{"formula": "VCoRuAl", "sg": "F-43m, #216", "xc": "r2SCAN meta-GGA", "number of electrons in occupied 3d states per V atom": 3.8, "EF-referenced center of mass of the occupied V 3d partial DOS [eV]": -2.69, "number of electrons in occupied 3d states per Co atom": 7.8, "EF-referenced center of mass of the occupied Co 3d partial DOS [eV]": -2.47, "number of electrons in occupied 4d states per Ru atom": 7.5, "EF-referenced center of mass of the occupied Ru 4d partial DOS [eV]": -3.18}
{"formula": "La2Pd3AgGe4", "sg": "P-4m2", "xc": "r2SCAN meta-GGA", "EFG Vzz (La) [×10²¹ V/m²]": 3.78, "asymmetry parameter η of the La EFG tensor": 0.37, "modulus of the lanthanum nuclear quadrupole coupling e²Qq/h [MHz]": 18.8, "highest pure quadrupole resonance frequency of lanthanum [MHz]": 3.98, "EFG Vzz (Ag) [×10²¹ V/m²]": -0.71, "asymmetry parameter η of the Ag EFG tensor": 0.00}
{"formula": "RhPtSb4", "sg": "P21/c", "xc": "r2SCAN meta-GGA", "resistivity × MFP, worst axis [×10⁻¹⁶ Ω m²]": 23.4}
{"formula": "Y₃UO₇", "sg": "Cmcm, #63", "xc": "r²SCAN+U", "enthalpy of formation [eV/atom]": -3.84}